Simulation summary

compound	symmetry	case	theory	remark	result
anatase titanium(IV) oxide	I4_1/amd, #141	iron on the titanium site, in its lowest form at each charge	HSE06	an unsure charge correction; the supercell may bias an open shell's anisotropy; not checked against measurements	transition level above the valence band top at a hydrostatic volume change of +1.5% (-1/-2) 3.613 eV; transition level above the valence band top at +2% biaxial strain in the (001) plane (-1/-2) 3.439 eV; transition level above the valence band top at +1% strain under uniaxial stress along [100] (-1/-2) 3.640 eV
germanium-I	-	fluorine–boron complex (F_i–B_Ge), in its lowest form at each charge	HSE06	the pair may not be bound; a charge isn't stable at this strain	transition level above the valence band top at a hydrostatic volume change of +1.5% (0/-2) 0.717 eV; transition level above the valence band top at +2% biaxial strain in the (001) plane in the most favourable orientation (0/-2) 0.563 eV; transition level above the valence band top at +1% strain under uniaxial stress along [110] in the most favourable orientation (0/-2) 0.671 eV
diamond cubic elemental silicon	-	zinc-vacancy complex (Va_Si–Zn_Si), in its lowest form at each charge	HSE06	the spin is unsure	transition level above the valence band top at a hydrostatic volume change of +1.5% (-1/-2) 0.846 eV; transition level above the valence band top at +2% biaxial strain in the (001) plane in the most favourable orientation (-1/-2) 0.611 eV; transition level above the valence band top at +1% strain under uniaxial stress along [110] in the most favourable orientation (-1/-2) 0.934 eV
cubic aluminium arsenide	-	oxygen on the arsenic site, in its lowest form at each charge	HSE06	not checked against measurements	transition level above the valence band top at a hydrostatic volume change of +1.5% (0/-1) 1.438 eV
CuAu-type In0.5Ga0.5As	-	gallium-on-arsenic antisite defect, an ordered alloy, in its lowest form at each charge	HSE06	a charge isn't stable at this strain; not checked against measurements	transition level above the valence band top at a hydrostatic volume change of +1.5% (0/-1) 0.564 eV; transition level above the valence band top at +2% biaxial strain in the (001) plane (0/-1) 0.499 eV; transition level above the valence band top at -1% strain under uniaxial stress along [100] of the tetragonal cell in the most favourable orientation (0/-1) 0.601 eV; transition level above the valence band top at +1% strain under uniaxial stress along [100] of the tetragonal cell in the most favourable orientation (0/-1) 0.576 eV
zinc-blende indium monophosphide	F-43m, #216	phosphorus self-interstitial, in its lowest form at each charge	HSE06	a charge isn't stable at this strain	transition level above the valence band top at a hydrostatic volume change of +1.5% (0/-1) 1.281 eV; transition level above the valence band top at -2% biaxial strain in the (001) plane in the most favourable orientation (0/-1) 1.088 eV
InGaZnO4	P2/m	Re on Ga's site, with its cations ordered, in its lowest form at each charge	HSE06	the supercell may bias an open shell's anisotropy; it may have changed its form; not checked against measurements	transition level above the valence band top at a hydrostatic volume change of +1.5% (+4/+3) 0.714 eV